DFT results

## α-cristobalite SiO2(101) surface with a coverage of 4.9 F/nm², etch step (*O)2SiF2 + CF2(g) → (*O)SiF2-CF2-*O (CF2 inserting into the Si-O back bond; once the site has reacted with 1 HF), cell area 1.63 nm²
transition-state theory on HSE06-D3(BJ)//r²SCAN+rVV10 with a ωB97M-V cluster correction results
remark: r2SCAN+rVV10 missed its lab check on barriers
log10 of the rate of passage through the TS in s⁻¹ per free site from the gas-phase reactant at 1 Torr and 25 °C: -10.2
log10 of the rate of passage through the TS in s⁻¹ per free site from the gas-phase reactant at 1 Torr and 250 °C: -5.5
log10 of the rate of passage through the TS in s⁻¹ per free site from the gas-phase reactant at 1 Torr and 600 °C: -2.9
log₁₀[k(25 °C)/s⁻¹] for reaction from the adsorbed complex: -2.4
log₁₀[k(250 °C)/s⁻¹] for reaction from the adsorbed complex: 3.1

## Si(100)-(2×1), with one Cl on each dimer atom, etch step (*Si)2(*SiCl)SiCl + HCl(g) → (*Si)(*SiCl)SiCl2 + *SiH (HCl breaking the Si-Si back bond; biaxially strained by +2%), 1.23 nm² cell
transition-state theory on RPBE//r²SCAN+rVV10 results
remark: r2SCAN+rVV10 missed its lab check on barriers
log10 of the rate of passage through the TS in s⁻¹ per free site from the gas-phase reactant at 1 Torr and 25 °C: -32.4
log10 of the rate of passage through the TS in s⁻¹ per free site from the gas-phase reactant at 1 Torr and 250 °C: -17.3
log10 of the rate of passage through the TS in s⁻¹ per free site from the gas-phase reactant at 1 Torr and 600 °C: -9.2